Task: estimate the r²SCAN+rVV10 on rev-vdW-DF2 geometries result for an ordered monolayer of the thiol C11H24OS (R-SH → RS* + ½ H2, R = 11-hydroxyundecyl) on bare RuAl(110) (remark: not checked against measurements; r2SCAN+rVV10's magnetism here may be an artefact; a small difference, which magnifies errors).
Answer: reaction energy per added molecule (on going from 3.19 to 3.99 per nm², negative if favourable) -3.6 eV and reaction energy per added molecule (on going from 3.99 to 5.32 per nm², negative if favourable) -2.7 eV

Q: What does PBE0-D3(BJ) on r²SCAN+rVV10 geometries give for the reaction Si-O + NH3 → Si-NH2 + H-O of one molecule with one Si-O bond in amorphous SiO2 of low density (at one 1.63 Å bond picked as typical, with the attacked Si bonded to 4 O, and the leaving O to 2 Si at an angle of 136° to the bond) (remark: barely checked against measurements; the glass is a bond-switching model; probably about 0.2 eV too low, to judge by coupled cluster on molecules)?
A: The transition-state energy (relative to the free gas and the empty glass) is 1.64 eV and the activation barrier (from the molecule's lowest state beside the bond) is 1.69 eV.

Task: estimate the r²SCAN result for Al0.75Sc0.25N in the flat-layer P6_3/mmc-type hexagonal structure (planarity imposed), cation sites 6.25% occupied by Si and 2.08% vacant for charge neutrality (epitaxial constraint: wurtzite-phase (0001), biaxial strain +2%, single quasirandom configuration, Al32Sc12Si3N48) (remark: not checked against measurements).
Answer: lattice constant a 3.280 Å and lattice constant c 4.406 Å

Task: estimate the PBEsol result for diffusion of the interstitial B along the Σ5 (310)[001] symmetric tilt grain boundary in fluorite NiSi2 (remark: not checked against measurements; some host atoms leave their sites in the lowest form).
Answer: segregation energy from the same defect in bulk NiSi2 (negative if bound) -3.19 eV

Q: What does r²SCAN with half a core hole give for an O atom (neighbours Zn at 2.04 Å (which has 4 O), In at 2.17 Å (5 O), In at 2.18 Å (5 O), In at 2.50 Å (5 O); 2.21 Å from the defect) at an O vacancy (charge +2; the missing O was bonded to 3 In and 1 Zn; nearest metals Zn at 2.1 Å, In at 2.4 Å, In at 2.5 Å, In at 3.0 Å and Zn at 3.7 Å) in amorphous InZnO_x (In/Zn = 2/1) (1 eV line broadening, absolute energy scale set by the measured peak of ZnO) (remark: such values missed their lab check; a learned potential made the glass; includes a lasting rearrangement of the glass)?
A: The onset of the O K-edge absorption (where the cross-section reaches 0.25 Mb) is 530.79 eV, the centroid of the O K-edge absorption (over 528 to 548 eV) is 537.96 eV, the peak energy of the O K-edge absorption (1st of 3 peaks) is 532.5 eV, the peak energy of the O K-edge absorption (2nd of 3 peaks) is 535.0 eV and the peak energy of the O K-edge absorption (3rd of 3 peaks) is 538.1 eV.

Q: What does rev-vdW-DF2 give for Ni(EtCp)2 adsorbed on Al/Ni-terminated NiAl(110) precovered with 7.3 CH3 per nm² (1.64 nm² of surface per periodic cell)?
A: The longest C-C bond length within the adsorbate is 1.53 Å and the longest Ni-C bond length within the adsorbate is 2.19 Å.

Q: What does ωB97M-V/SMD//B3LYP-D4 with no outer waters give for the aqueous species Ru(C2O4)2(OH)(H2O)²⁻ (octahedral, doublet, ligand bound by 4 carboxyl O; ligand, in any protonation state: oxalate)?
A: The HOMO energy is -8.403 eV, the LUMO energy (may be a diffuse state) is -0.028 eV, the continuum solvation energy is -784.4 kJ/mol and the dipole moment (about the center of mass) is 13.12 D.

Q: What does optB88-vdW//rev-vdW-DF2 give for the reaction Rh(hfac)(CO)2* → Rh(hfac)(CO)* + CO* on Rh(111) precovered with 15.9 Zn per nm² (1.57 nm² cell, hfac: hexafluoroacetylacetonate) (remark: the same calculation in rev-vdW-DF2 missed its lab check on clean surfaces' barriers; the barrier may be too high, as the path starts above the reactants' lowest state)?
A: The activation barrier from the adsorbed reactant is 0.89 eV, the energy of the transition state relative to the gas-phase reactant is -0.31 eV and the energy of the transition state less that on the clean surface, both relative to the gas is 2.73 eV.

Q: What does r²SCAN give for polar orthorhombic (Pca21) HfO2 with Gd on 6.25% of the cation sites and compensating vacancies on 1.56% of the O sites ((111) film at -2% biaxial strain, one quasi-random Hf30Gd2O63 cell, uniform polarization reversal with oxygen crossing the cation planes, through Pbcm) (remark: the same calculation in r2SCAN+rVV10 missed its lab check; real films switch at far lower fields)?
A: The intrinsic coercive field from the path's steepest slope (forward) is 17.4 MV/cm and the intrinsic coercive field from the path's steepest slope (backward) is 17.5 MV/cm.

Q: What does r²SCAN on r²SCAN+rVV10 geometries give for an S atom (bonded to H and C, and to Ge of the surface) of intact adsorbed MeSH on clean (100) surface of germanium with p(2×2) ordering of buckled dimers (adsorbate coverage of 0.78 per nm²)?
A: The Bader charge of S (ground state) is 0.00 e.

Task: estimate the r²SCAN result for an O atom (bonded to 2 Ga and 1 Zn; 3.82 Å from the defect) at interstitial H (charge +1; as a hydroxyl; nearest metals Ga at 2.4 Å, Zn at 2.5 Å, Zn at 2.6 Å, Ga at 2.7 Å and Ga at 3.0 Å) in amorphous Ga-Zn oxide (Ga:Zn = 2:1) (remark: not checked against measurements; a learned potential made the glass; includes a lasting rearrangement of the glass; without the cell's charged background, about 0.2 eV higher per unit of positive charge; with the core hole its sign may differ).
Answer: initial-state O 1s binding-energy shift (relative to its element's mean in the defect-free film) -0.30 eV and initial-state O 1s binding-energy shift (relative to the same atom without the defect) -0.03 eV

Q: What does r²SCAN+rVV10 give for the ligand transfer F* + Hhfac → hfac* + HF, which hands hfac to a top Hf atom (originally bonded to 6 F) on (-111) facet of HfF4 (simulation cell with a 1.78 nm² cross-section parallel to the surface) (remark: this method missed its lab check on barriers; a more strongly bound state lies off this path)?
A: The overall barrier (largest rise from any state to a later one, desorption included) is 0.74 eV.

Task: estimate the PBE0-D3(BJ)/SMD//B3LYP-D4 with no outer waters result for the aqueous conversion of [Ga(C3H4N2)2(OH)(H2O)3]²⁺ (octahedral, singlet, ligand bound by 2 ring N, protonated at ring N ×2) to [Ga(C3H4N2)2(OH)(H2O)2]²⁺ (trigonal bipyramidal, singlet, ligand bound by 2 ring N, protonated at ring N ×2) (balanced by liquid water; ligand, in any protonation state: pyrazole) (remark: not checked against measurements).
Answer: standard Gibbs energy change at 25 °C 8.8 kJ/mol

Q: What does HSE06 give for Mg on In's site next to a vacancy of In in bixbyite In2O3 (Ia-3) (on the In site with 6 O neighbours at a mean 2.18 Å and the In site with 6 O neighbours at a mean 2.19 Å, net spin 0 μB at charge -2 and 1 μB at charge -3, in a metastable form at charge -2) (remark: one charge is never the lowest (negative U); a lower electronic state was found; the pair isn't bound at some charges; one vibration describes it poorly; the host also self-traps holes; from an extrapolated curve; such barriers missed their lab check, and real ones can be far lower)?
A: The Marcus capture barrier (hole capture at charge -3) is 0.08 eV.

Q: What does r²SCAN with semicore states give for a Zn atom (bonded to 4 O at 1.92 to 2.03 Å) in amorphous In-Ga-Zn oxide (In:Ga:Zn = 1:3:6) (defect-free, quenched sample 8) (remark: such values missed their lab check; a learned potential made the glass)?
A: The quadrupole coupling C_Q of ⁶⁷Zn is 15.8 MHz.

Task: estimate the HSE06 result for an oxygen–silicon divacancy (v_O–v_Si) in zircon-type ZrSiO4 (charge -3, spin 1/2, about Cs symmetry, nucleus: O with 1 Si at 1.62 Å and 2 Zr at 2.15 to 2.25 Å, 2.15 Å from the atom with the most spin).
Answer: principal ¹⁷O hyperfine value (smallest in size) -32.0 MHz, principal ¹⁷O hyperfine value (middle in size) -32.5 MHz, principal ¹⁷O hyperfine value (largest in size) -37.1 MHz and core-polarization part of the isotropic ¹⁷O hyperfine coupling 0.21 MHz

Task: estimate the TASK result for defect complex of an oxygen vacancy and an added nitrogen atom near the a-SiO2/a-InGaZnO4 heterointerface (d_int = 2.2 Å (in a-InGaZnO4, from interface #2)) (remark: one site in one model; shallow levels aren't counted; the passivant doesn't stay bonded at the defect; the defect moves or rebonds away from this site; includes a wider rearrangement of the stack; a more oxidized form may be more stable).
Answer: stable charge with the Fermi level at the VBM of amorphous InGaZnO4 5 e and stable charge with the Fermi level at the CBM of amorphous InGaZnO4 -1 e

Q: What does PBEsol ΔSCF on r²SCAN+rVV10 geometries give for an F atom (bonded to C; F-C 1.37 Å; one of 3 alike) of intact adsorbed hexafluoroacetylacetone (enol) on fluorinated monoclinic HfO2(001) surface with 7.6 bridging F atoms per nm² (adsorbate coverage of 0.95 per nm²) (remark: its lab check passed, but had no case like this; one of several forms of this termination; the surface is metastable, as it has a lower form; at best metastable, as a reacted form is lower)?
A: The core-level F 1s binding energy (from the vacuum level of the adsorbate-free surface, calibrated to one measured line) is 692.90 eV.

Task: estimate the ωB97M-V/SMD//B3LYP-D4 result for Si-O bond breaking by H3PO4(aq) in SiO2 modeled as a Si(OH)3-OSi(OH)3 cluster (no added explicit waters, c(etchant) = 1 mol dm⁻³, via an associative pathway) (remark: this method missed its lab check; the vibrations don't confirm a saddle).
Answer: electronic energy of the second transition state relative to the separated reactants (Si-O breaks) 4.7 kJ/mol

Q: What does r²SCAN+rVV10 give for an orthorhombic (Pca2_1) ZrO2(111) ferroelectric capacitor with Ru(0001) electrodes at zero bias (6 cation planes thick, hcp Ru strained to fit the film, abrupt single-domain model, polarization counted from cubic fluorite, with 1/2 O removed for each outermost cation at its top interface, polarized away from the top interface) (remark: not checked against measurements)?
A: The out-of-plane zero-field polarization of the structure in the film's middle (counted from cubic fluorite) is 37.4 μC/cm², the electric displacement field in the film's middle is 38.7 μC/cm², the out-of-plane strain in the film's middle (relative to the bulk at the same in-plane lattice) is -0.1 % and the mean out-of-plane polar cation-anion offset in the bulk is 0.17 Å.

Q: What does ωB97M-V/SMD//B3LYP-D4 give for the Si–O bond-breaking reaction between the F⁻ ion and Si(OH)F2-OH under aqueous conditions (microsolvated by 3 extra waters, 1 mol/L etchant, associative route) (remark: this method missed its lab check)?
A: The Gibbs energy barrier at 25 °C (largest rise from the reactants or any minimum reached first) is 81.3 kJ/mol, the log10 of the Eyring rate per bond in s⁻¹ (25 °C, 1 mol/L of etchant) is -1.4 and the log10 of the second-order Eyring rate constant per bond in L mol⁻¹ s⁻¹ (25 °C, dilute limit) is 0.9.

Task: estimate the HSE06 result for substitutional Nb on the Hf site in the Mo(110)/m-HfO2(010)/Mo(110) metal–insulator–metal stack (interface 1, 2.4 Å from the electrode's outermost plane, site bonded to 1 Mo and 5 O, 9.4×10¹³ /cm²) (remark: one site in one model; includes another atom's leaving its site; a hybrid's energy for a metal is a doubtful reference; not checked against measurements).
Answer: formation energy at the electrode's Fermi level (against bcc Nb and hcp Hf) 2.20 eV

Task: estimate the r²SCAN ΔSCF result for a metal with a share of the trapped electrons at an O vacancy holding one H (charge -1; with two electrons trapped on metals) in amorphous mixed oxide of indium, gallium and zinc in the atomic proportions 2:1:1 (remark: not checked against measurements; a learned potential made the glass; without the cell's charged background, about 0.2 eV higher per unit of positive charge; most sites may ionize in a larger cell; some sites aren't minima in HSE06; some sites include a lasting rearrangement of the glass; most sites are probably less stable than at charge +1).
Answer: core-level In 3d binding-energy shift (relative to its element's mean in the defect-free film, lowest of 33 sites where that is In) -0.81 eV, core-level In 3d binding-energy shift (relative to its element's mean in the defect-free film, highest of 33 sites where that is In) 0.03 eV, core-level In 3d binding-energy shift (relative to its element's mean in the defect-free film, mean over the 8 sites where it's bonded to 3 O) -0.50 eV, core-level In 3d binding-energy shift (relative to its element's mean in the defect-free film, mean over the 14 sites where it's bonded to 4 O) -0.45 eV, core-level In 3d binding-energy shift (relative to its element's mean in the defect-free film, mean over the 3 sites where it's bonded to 4 O and 1 H) -0.31 eV and core-level In 3d binding-energy shift (relative to its element's mean in the defect-free film, mean over the 5 sites where it's bonded to 5 O) -0.61 eV

Task: estimate the r²SCAN+rVV10 result for a single Co adatom on the Al(111) surface alloy with 25 at.% Si in the outermost layer (remark: the adatom is metastable, as it's lower once it enters or rearranges the surface; it's partly embedded in the top layer; the added element's arrangement is assumed).
Answer: distance to the nearest Si atom (at its lowest site) 2.11 Å, height above the clean surface's outermost atom (at its lowest site) 0.64 Å and magnitude of its Hirshfeld spin moment (at its lowest site) 0.00 μB

Q: What does LAK on r²SCAN geometries give for an O atom (bonded to 1 In and 2 Ga; 2.92 Å from the defect) at an O vacancy (charge 0; the missing O was bonded to 2 In and 2 Ga; nearest metals Ga at 1.6 Å, Ga at 1.7 Å, In at 2.6 Å, In at 2.8 Å and Ga at 3.4 Å) in amorphous In-Ga oxide (In:Ga = 2:1) (remark: such values missed their lab check; a learned potential made the glass; includes a lasting rearrangement of the glass; the sign means little, as η is near 1)?
A: The quadrupole coupling C_Q of ¹⁷O is 2.10 MHz.

Q: What does r²SCAN+rVV10//rev-vdW-DF2 give for the reaction SiCl3OH* → SiCl3* + OH* on Si-terminated tetragonal WSi2(112) precovered with 12.9 O per nm² (1.24 nm² of surface per periodic cell) (remark: the same calculation in rev-vdW-DF2 missed its lab check on clean surfaces' barriers; the surface itself rearranges; it may split as it lands; may include a further rebuilding of the surface; only an estimate, as no saddle converged)?
A: The activation barrier from the adsorbed reactant is 1.90 eV.

Q: What does r²SCAN give for cleavage through a sheet of In on Cu sites in the (111) plane of Cu (Fm-3m, No. 225) (indium sheet concentration 9.04/nm², equivalent to 1 in every 2 primitive planar cells, neutral supercell, split at an interlayer distance of 2.06 Å) (remark: this method missed its lab check)?
A: The change in the relaxed work of separation per In atom (its segregation energy from the crystal to the new surface, negative if it embrittles) is -1.24 eV and the relative change in the relaxed work of separation (from the pure crystal's) is -57.0 %.

Task: estimate the scalar-relativistic CCSD(T) result for a free pair of neutral strontium and technetium atoms (lowest-lying state found, central collision (b = 0), energy in the centre-of-mass frame) (remark: not checked against measurements).
Answer: distance of closest approach (at 10 eV) 1.638 Å, distance of closest approach (at 30 eV) 1.410 Å, distance of closest approach (at 100 eV) 1.144 Å, distance of closest approach (at 300 eV) 0.908 Å, distance of closest approach (at 1000 eV) 0.656 Å and distance of closest approach (at 3000 eV) 0.4675 Å

Q: What does r²SCAN with semicore states give for an In atom (bonded to 6 O at 2.14 to 2.28 Å) in amorphous mixed oxide of indium, gallium and zinc in the atomic proportions 3:2:1 (sample 6, generated by quenching, no defect introduced) (remark: such values missed their lab check, which had only other elements; a learned potential made the glass)?
A: The quadrupole coupling C_Q of ¹¹⁵In is 177 MHz.

Task: estimate the r²SCAN on r²SCAN+rVV10 geometries result for a C atom (in C2H5N; bonded to 3 H and N) of the adsorbed product of the step NMe2* → MeN=CH2* + H* (earlier: NMe2 is adsorbed alone) on clean Ir(111) (adsorbate coverage of 0.98 per nm²) (remark: the product may have lower forms).
Answer: Bader charge of C (ground state) 0.29 e, Bader charge of C (with the core hole, counting its charge) -0.80 e and adsorbate's gain of Bader electrons with the core hole (which overstates the charge transfer) 0.57

Task: estimate the HSE06 result for Al2O3/Al0.25Ga0.75N(0001) with N_O near the interface (interface 2, Al0.25Ga0.75N (000-1) (N face)/amorphous Al2O3, d = 2.9 Å into the Al2O3, site bonded to 3 Al atoms) (remark: one site in one model; its depth differs with its charge).
Answer: net spin moment (charge state +2) 1 μB, length of the N atom's shortest bond, to O (charge state +2) 1.326 Å, intrinsic atomic orbital (IAO) charge of the N atom (charge state +2) -0.38 e and largest Hirshfeld spin of one atom, on N (charge state +2) 0.53 μB

Q: What does RPBE ΔSCF on r²SCAN+rVV10 geometries give for an I atom (bonded to Hf, and to Ni of the surface; one of 2 alike) of intact adsorbed HfI4 on bare NiSi(010), in the setting Pnma, whose b is the shortest axis (coverage 0.89 per nm²) (remark: its lab check passed, but had no case like this; the thin slab distorts; the surface is metastable, as it has a lower form; partly dissociated, with a bond stretched by over 18%; at best metastable, as a reacted form is lower)?
A: The core-level I 3d5/2 binding energy (from the Fermi level, calibrated to one measured line) is 619.38 eV.